Task: estimate the r2SCAN result for RaSc2F8 (C2/m).
Answer: energy separation ΔE to the next valence band 0.30 eV

Q: What does r2SCAN give for O6 Pb1 Sr4 (R-3c, no. 167)?
A: The energy separation ΔE to the next valence band is 0.00 eV.

Q: What does r2SCAN give for F2 Li1 Na1 (R-3m, no. 166)?
A: The energy separation ΔE to the next valence band is 0.00 eV.

Task: estimate the r2SCAN+rVV10 result for Au1 In1 S2 (P2_1, no. 4).
Answer: energy separation ΔE to the next valence band 1.04 eV

Q: What does r2SCAN give for Ba1 O5 Pt1 Y2 (P4/mbm, no. 127)?
A: The energy separation ΔE to the next valence band is 0.00 eV.

Q: What does r2SCAN give for Ag1 O8 W2 Y1 (P1, no. 1)?
A: The energy separation ΔE to the next valence band is 0.62 eV.

Task: estimate the r2SCAN result for Co2 Nb1 Sn2 Ta1 (Pm, no. 6).
Answer: energy separation ΔE to the next valence band 0.00 eV

Task: estimate the r2SCAN result for Sr2InSbO6 (P21/c).
Answer: energy separation ΔE to the next valence band 0.00 eV

Q: What does r2SCAN+rVV10 give for C4H10O (P1, no. 1)?
A: The energy separation ΔE to the next valence band is 0.21 eV.

Q: What does r2SCAN give for As4 Ca3 Si1 (Pnma, no. 62)?
A: The energy separation ΔE to the next valence band is 0.00 eV.

Task: estimate the r2SCAN result for BaTiV2O8 (P-3m1).
Answer: energy separation ΔE to the next valence band 0.20 eV

Task: estimate the r2SCAN result for Li12 Na3 O16 Rb1 Si4 (I4/m, no. 87).
Answer: energy separation ΔE to the next valence band 0.04 eV